Computed values

I-42d CuAlTe2(001) on F-43m CdSe(100), fit 2
functional: r2SCAN+rVV10 with dielectric-dependent hybrid r2SCAN band edges
remark: not checked against measurements
valence-band edge of CuAlTe₂ above that of CdSe: 1.25 eV
conduction-band edge of CuAlTe₂ above that of CdSe: 1.73 eV

ZrN(100) [Fm3̄m] on HfSiO₄(110) [I4₁/amd]
functional: r2SCAN+rVV10 with HSE06 band edges
remark: this method failed a lab check: a barrier's change between two metals on one substrate
Schottky barrier Φn: 1.86 eV
Schottky barrier Φp: 5.43 eV

ZrB₂(112̄0) [P6/mmm] on Ag₂BaGeS₄(100) [I4̄2m]
functional: r2SCAN+rVV10 with HSE06 band edges
remark: this method failed a lab check: a barrier's change between two metals on one substrate
Schottky barrier Φn: 1.07 eV
Schottky barrier Φp: 0.56 eV

Os/Ge(100) stack
functional: r²SCAN
specific interface energy γi: 1.72 J m-2

SrSn₀.₂₅Ti₀.₇₅O₃/NaTa₀.₇₅Sb₀.₂₅O₃ heterostructure grown on SrSn₀.₂₅Ti₀.₇₅O₃(001)
functional: a dielectric-dependent hybrid with spin–orbit coupling
valence-band edge of SrSn₀.₂₅Ti₀.₇₅O₃ above that of NaTa₀.₇₅Sb₀.₂₅O₃: 0.514 eV
computed band gap Eg of SrSn₀.₂₅Ti₀.₇₅O₃: 3.762 eV
computed band gap Eg of NaTa₀.₇₅Sb₀.₂₅O₃: 4.503 eV

Pnma AlO2H(100) on Pnma GeSe(100)
functional: r2SCAN+rVV10
interfacial work of separation: 0.31 J m-2
minimum interfacial distance: 2.81 Å
interface dipole barrier: -0.12 eV

Ti₅Si₃(0001)//Si₀.₅Ge₀.₅(111) interface, Ga on Ge/Si site, sheet concentration of 1.88×10¹⁴ atoms/cm²
functional: r²SCAN
remark: another sort of site lies lower; an idealized interface; this method failed its lab check
ΔΦBn (doped − undoped): 0.07 eV

AlInAs₂(112) [P4̄m2] [zincblende (110)]/BaSrTi₂O₆(100) [I4mm] [perovskite (110)]
functional: r2SCAN+rVV10 with HSE06 band edges
valence-band edge of AlInAs₂ above that of BaSrTi₂O₆: 3.11 eV
conduction-band edge of AlInAs₂ above that of BaSrTi₂O₆: 1.20 eV

NbS/ZnO(0001) stack
functional: r2SCAN with HSE06 band edges
remark: this method failed its lab check
Schottky barrier Φn: -0.19 eV
Schottky barrier Φp: 2.69 eV

AlAs(110) [F4̄3m]/Ga₂AsP(112) [P4̄m2] [zincblende (110)], fit 2
functional: HSE
remark: not checked against measurements
valence-band edge of AlAs above that of Ga₂AsP: -0.29 eV
conduction-band edge of AlAs above that of Ga₂AsP: -0.07 eV

SrS₂(112) [I4/mcm]/BaZrO₃(110) [Pm3̄m]
functional: r2SCAN+rVV10 with HSE06 band edges
valence-band edge of SrS₂ above that of BaZrO₃: 3.04 eV
conduction-band edge of SrS₂ above that of BaZrO₃: 0.73 eV

VNi2Ga on Si(110)
functional: r²SCAN
specific interface energy γi: 0.28 J m-2

NiSi₀.₅Ge₀.₅(010)//Si₀.₅Ge₀.₅(001) interface, As on Ge/Si site, sheet concentration of 1.62×10¹⁴ atoms/cm²
functional: r²SCAN
remark: a nearly equal site gives another shift; an idealized interface; this method failed its lab check
barrier height for electrons (ΦB,n): 0.40 eV
p-type SBH: 0.20 eV

Hf(0001) [P6₃/mmc] on CaF₂(111) [Fm3̄m]
functional: r2SCAN+rVV10 with HSE06 band edges
remark: this method failed a lab check: a barrier's change between two metals on one substrate
Schottky barrier Φn: 2.01 eV
Schottky barrier Φp: 7.48 eV

Fm-3m PrN(100) on Fm-3m GeTe(100)
functional: r2SCAN+rVV10 with HSE06 band edges
remark: 4f levels left out
valence-band edge of PrN above that of GeTe: -0.96 eV
conduction-band edge of PrN above that of GeTe: -0.82 eV

Cm AlGa3N4(010) [wurtzite (11-20)] on P63mc ZnO(11-20)
functional: r2SCAN+rVV10
interfacial work of separation: 3.58 J m-2
minimum interfacial distance: 1.83 Å
interface dipole barrier: 0.13 eV

MoP on AlGaN2(000-1)
functional: r2SCAN with HSE06 band edges
remark: this method failed its lab check
Schottky barrier Φn: -0.90 eV
Schottky barrier Φp: 5.09 eV

PbTiO₃/KTa₀.₂₅Nb₀.₇₅O₃ heterostructure grown on PrScO₃(001)
functional: a dielectric-dependent hybrid with spin–orbit coupling
remark: this method failed a lab check: barrier for electrons
conduction-band edge of KTa₀.₂₅Nb₀.₇₅O₃ above that of PbTiO₃: -0.324 eV

NbGe2 on GaN(10-10)
functional: r2SCAN with HSE06 band edges
remark: this method failed its lab check
Schottky barrier Φn: 0.70 eV
Schottky barrier Φp: 2.45 eV

TaN(100) [Fm3̄m]/B(011̄2) [R3̄m]
functional: r2SCAN+rVV10
remark: this method failed a lab check: work of separation
interfacial work of separation: 2.67 J m-2

Hf₂Au/SiGe(110) stack
functional: r²SCAN
specific interface energy γi: 0.38 J m-2

Co₂Si(100) [Pnma] on AgYTe₂(001) [P4̄2₁m]
functional: r2SCAN+rVV10 with HSE06 band edges
remark: this method failed a lab check: a barrier's change between two metals on one substrate
Schottky barrier Φn: 0.66 eV
Schottky barrier Φp: 0.78 eV

NbGe₂/H-terminated diamond(110) stack
functional: r²SCAN
specific interface energy γi: 0.61 J m-2

Ti₂Pd₃/3C-SiC(110) stack
functional: r2SCAN with HSE06 band edges
remark: this method failed its lab check
Schottky barrier Φn: 0.52 eV
Schottky barrier Φp: 1.70 eV